Computed values

Q: What does OFR2 give for RbMoTeO6 [P312, trigonal]?
A: The volume is 16.7 Å³ per atom.

Q: What does PET-MAD-S 1.6+D3(BJ) (machine-learned potential) give for Ba2ZnH6 [P-3m1] (+1.2% biaxial strain in the (0001) plane)?
A: The volume is 13.3 Å³ per atom.

Task: estimate the AM05 result for Cs2SCl4IBr [I4mm, tetragonal].
Answer: volume 34.6 Å³ per atom

Q: What does vdW-DF3-opt2 give for Ge3S3Se2Te [P3m1, trigonal]?
A: The volume is 21.8 Å³ per atom.